DFT results

* La4YCu5 (P4/mmm): LDA density of states within about 0.4 eV of the Fermi level 0.985 states/eV per atom
* Ca5Ge3H (No. 140), neutral H vacancy, 36-atom supercell: LDA density of states within about 0.4 eV of the Fermi level 0.491 states/eV per atom
* Al5GaFe10 (No. 5), neutral Fe vacancy (11-fold site), 32-atom supercell: HSE06 (remark: doubtful: the cells may differ in a second way, such as a distortion that only some of them made, so their differences needn't come from the stated change) density of states within about 0.4 eV of the Fermi level 0.318 states/eV per atom, spin polarisation near the Fermi level -24.11 %, net spin moment of the cell 50.34 μB, largest spin moment on one atom 3.015 μB
* ScZrIrAg (F-43m): PBEsol density of states within about 0.4 eV of the Fermi level 0.753 states/eV per atom
* SnIn3Au3 (No. 148), substitutional Bi on the Sn site, 1 of 4 replaced: HSE06 density of states within about 0.4 eV of the Fermi level 0.341 states/eV per atom
* Al5Ti (No. 65), neutral H at an interstitial site, 36-atom supercell: HSE06 density of states within about 0.4 eV of the Fermi level 0.456 states/eV per atom
* Zr5Ge3 (No. 193), substitutional Sn on the Zr site (8-fold site), 1 of 20 replaced: PBEsol density of states within about 0.4 eV of the Fermi level 0.576 states/eV per atom
* Pt3RuY4 (No. 123), neutral Pt vacancy (site 1 of 2), 32-atom supercell: HSE06 density of states within about 0.4 eV of the Fermi level 0.391 states/eV per atom
* Y8AsP3Te4 (No. 166), substitutional Lu on the Y site (next to 1 As, 2 P and 3 Te), 1 of 16 replaced: r2SCAN+SOC density of states within about 0.4 eV of the Fermi level 0.346 states/eV per atom
* AuPd2Si4 (No. 166): LDA density of states within about 0.4 eV of the Fermi level 0.318 states/eV per atom
* δ-SnAu (No. 194), substitutional Y on the Sn site, x_Y = 6.25%: HSE06 density of states within about 0.4 eV of the Fermi level 0.295 states/eV per atom
* CaSi3 (No. 139), substitutional As on the Si site (site 2 of 2), 1 of 48 replaced: LDA density of states within about 0.4 eV of the Fermi level 0.331 states/eV per atom
* RuNiLaGe2 (No. 119): r2SCAN density of states within about 0.4 eV of the Fermi level 0.595 states/eV per atom
* InZn12 (No. 139), substitutional Ga on the Zn site (site 3 of 3), x_Ga = 4.17%: r2SCAN density of states within about 0.4 eV of the Fermi level 0.286 states/eV per atom
* Sc2Co3Pt (P63/mmc), neutral Sc vacancy, 36-atom cell: HSE06 density of states within about 0.4 eV of the Fermi level 0.429 states/eV per atom, spin polarisation near the Fermi level -25.96 %, net spin moment of the cell 23.05 μB, largest spin moment on one atom 1.892 μB
* IrCr2 (No. 227): vdW-DF-cx density of states within about 0.4 eV of the Fermi level 0.829 states/eV per atom
* Ni3Pd4VGe4 (No. 115): MGGAC density of states within about 0.4 eV of the Fermi level 0.389 states/eV per atom, spin polarisation near the Fermi level -17.33 %, largest spin moment on one atom 1.861 μB
* AlPt3 (No. 127), substitutional Sc on the Al site, 1 of 8 replaced: vdW-DF-cx density of states within about 0.4 eV of the Fermi level 0.581 states/eV per atom
* PtAu7 (Fm-3m), neutral Au interstitial, 32-atom cell: r2SCAN+SOC density of states within about 0.4 eV of the Fermi level 0.284 states/eV per atom
* FeSi (No. 221), substitutional Os on the Fe site, x_Os = 3.12%: HSE06 (remark: doubtful) density of states within about 0.4 eV of the Fermi level 0.061 states/eV per atom
* Zn2PtZr (No. 216), substitutional Ag on the Zn site (next to 4 Pt and 4 Zn), 1 of 16 replaced: HSE06 density of states within about 0.4 eV of the Fermi level 0.370 states/eV per atom
* Ge14Sb2Se19 (No. 1), middle dopant–dopant configuration: r2SCAN+rVV10 density of states within about 0.4 eV of the Fermi level 0.320 states/eV per atom
* AlGa4Co (No. 140), neutral antisite Al on the Co sublattice, 24-atom supercell: r2SCAN density of states within about 0.4 eV of the Fermi level 0.266 states/eV per atom
* Cr2FeTe4 (No. 12), substitutional Sb on the Te site (5-fold site), 1 of 16 replaced: PBEsol density of states within about 0.4 eV of the Fermi level 0.667 states/eV per atom, spin polarisation near the Fermi level 21.05 %, net spin moment of the cell 23.9 μB, largest spin moment on one atom 2.929 μB